According to optB88-vdW, K2MgI4 (space group Cmmm) has an effective mass of electrons of 0.37 m_0.
At the DFT (PBEsol) level, rhombohedral KIrSe2 (potassium iridium selenide) (space group R-3m) (on the lattice of KIrS2) shows an elastic Debye temperature θD of 285.6 K.
At the rVV10 level, tetragonal Ti3Ni2Zn intermetallic (space group P4/mmm) (+2.25% shear strain between [001] and [110]) shows a calculated bandgap of 0.00 eV.
At the BEEF-vdW level, monoclinic Fe2S3N (space group Cc) (remark: doubtful: it includes the strain energy of another functional's geometry) shows a heat of formation of -0.14 eV per atom.